[DFT (PBEsol)] ordered In₀.₅Ga₀.₂₅Al₀.₂₅N (P3m1), Cd incorporated on the Al sublattice, 1 in every 4 substituted: length of lattice vector a = 3.360 Å, lattice parameter c = 11.02 Å, average of the 4 shortest interatomic distances from the doping site = 2.220 Å, change in average atomic volume = 2.403 %
[revTPSS] InGaSTe (C2): volume = 27 Å3/atom
[DFT-LDA] Sc3AlIn2N6 (Cm), O substituting for N (next to 1 Al, 4 In and 1 Sc), 8.33% O: calculated largest Eg near the Fermi energy = 1.243 eV, calculated electronic gap between occupied and empty levels = 0.000 eV
[PBEsol+D3] ordered BiSbSe₁.₅TeS₀.₅ (Cm) (remark: doubtful: it includes the strain energy of another functional's geometry): enthalpy of mixing ΔH_mix from the Cm end members Bi₂Sb₂Se₃Te₃ and Bi₂Sb₂Se₃S₃ = 22.89 meV/atom
[SevenNet-0 (machine-learned potential)] ordered ScTa₀.₅Nb₀.₅O₄ (P2): bulk modulus B = 165 GPa
[DFT (PBEsol)] hexagonal Gd2O3 (P-3m1), La substituting for Gd, 1 in 12: cell spin magnetic moment = 77 μB, max. atomic spin moment ms = 6.767 μB
[DFT-LDA] ordered In₀.₅Ga₀.₅Sb (Cm), Cd incorporated on the Ga sublattice (site 1 of 3), dopant: Cd, 16.7%: length of lattice vector a = 14.71 Å, b = 4.405 Å, lattice parameter c = 12.67 Å, average of the 4 shortest interatomic distances from the doping site = 2.743 Å, change in average atomic volume = 0.732 %
[HSE06 hybrid DFT] OsRuAs₄ (P2/m): calculated bandgap energy = 1.2 eV
[r2SCAN meta-GGA] In₄NPAs₂ (P1), neutral O in an interstitial position, 32 atoms per supercell, pure elements as reference: energy of formation = -1.6 eV
[DFT (PBEsol)] ordered Hf₀.₅Zr₀.₅N(112̄0) surface (P6̄m2), 7.9 Å slab: mean nearest-neighbour (NN) spacing = 2.155 Å, film thickness measured between the outermost atomic centers = 6.273 Å, minimum interatomic distance = 2.065 Å
[spline MEAM (force field)] molybdenum (Mo) (Im3̄m), (311) face, 6.6 Å slab: surface energy = 3.1 J/m² [expt.: Mo (Im-3m): mean surface energy = 1.96 J/m² (solid-vapor, at the melting point)]
[DFT (PBE)] Li₂VAlO₄ (P2/m), neutral Li on the Al site, 32 atoms per supercell, pure elements as reference: energy of formation = 0.8 eV
[HSE06@PBE] ordered In₀.₇₅Ga₀.₂₅P(010) surface (Cm), 6.1 Å slab: CBM depth below vacuum = 4.1 eV
[r2SCAN meta-GGA] ordered Cd₀.₅Hg₀.₅S₀.₅Se₀.₅ (Pmm2), neutral S on the Hg site, 32 atoms/cell (remark: doubtful): calculated largest Eg near the Fermi energy = 0.364 eV
[rev-vdW-DF2] alpha-lead(II) oxide (P4/nmm), 2D sheet, 3-layer-thick film: CBM depth below vacuum = 2.7 eV
[DFT-LDA] Pt2Mo-type VNi2 (Immm), neutral V-on-Ni antisite, 27-atom cell: electronic density of states near the Fermi level (within about 0.4 eV) = 0.962 states/eV per atom
[DFT (PBE)] ordered Sc₀.₇₅Al₀.₂₅N (Pm3̄m), neutral O in an interstitial position, 32 atoms per supercell, pure elements as reference (remark: doubtful: it includes the strain energy of another functional's geometry): energy of formation = 1.6 eV
[PET-MAD-S 1.6 (machine-learned potential)] ordered Hf₀.₂Zr₀.₄Ti₀.₄N (I4/mmm): volume = 11 Å3/atom
[DFT (PBEsol)] tin monoxide (SnO), F incorporated on the O sublattice in a sheet, dopant: F, 25%: electronic density of states near the Fermi level (within about 0.4 eV) = 0.401 states/eV per atom
[DFT (PBE)] ordered Hf₀.₇₅Zr₀.₂₅N (I4/mmm), neutral C in an interstitial position, 32 atoms/cell: electronic density of states near the Fermi level (within about 0.4 eV) = 0.286 states/eV per atom
[DFT-LDA] Sc3InN4 (Pm-3m): volume = 11 Å3/atom
[PBE+D3(BJ)] ordered GaTe₀.₅Se₀.₅ (P3̄m1): E_f = -0.4 eV atom⁻¹
[DFT (PBEsol)] natrotantite (Na₂Ta₄O₁₁), Ag incorporated on the Na sublattice, 1 in every 4 substituted: substitutional energy = 3.5 eV
[DFT (PBE)] trigonal lithium niobate(112̄0) surface, 7.8 Å slab: calculated smallest direct gap = 3.045 eV [expt.: bulk LiNbO3 (R3c): smallest direct gap = 4.0 eV (single crystal, 298 K, direct transition)]
[DFT (PBEsol)] V₂NbTe₆ (C2/m), neutral vanadium self-interstitial, 27 atoms/cell: maximum change in position of a host atom = 0.133 Å
[HSE06@PBE] CuPt-type In₀.₅Al₀.₅P(112̄0) surface, 6.1 Å slab: CBM depth below vacuum = 4.6 eV
[DFT (PBEsol)] AuAlSn₂(112̄0) surface (P3̄m1), 4.5 Å slab: calculated bandgap energy = 0.0 eV
[DFT (PBE)] AlB2-type titanium diboride: electronic density of states near the Fermi level (within about 0.4 eV) = 0.135 states/eV per atom, orientationally averaged unscreened plasma frequency = 3.672 eV, Drude ħω_p (ab-plane component) = 3.772 eV, c-axis unscreened plasma energy = 3.463 eV, direction-averaged ρλ = 21.98 10⁻¹⁶ Ω m², in-plane ρ0 × λ (⊥ c) = 20.16 10⁻¹⁶ Ω m²
[DFT (PBE)] ordered In₀.₄Ga₀.₂Al₀.₄P (Cm): length of lattice vector a = 13.31 Å, b = 4.010 Å, lattice parameter c = 9.852 Å
[revPBE+D3(BJ)] fluorite-type lutetium dihydride(110) surface, 7.1 Å slab: work function φ = 1.8 eV
[rev-vdW-DF2] Mo₄SOSe₃Te₃ (Pm): average nearest-neighbor distance around S (CN = 3) = 2.476 Å, average nearest-neighbor distance around O (CN = 3) = 2.114 Å
[DFT (PBE)] rock-salt scandium monosulfide(001) surface, 10.3 Å slab: work function φ = 2.8 eV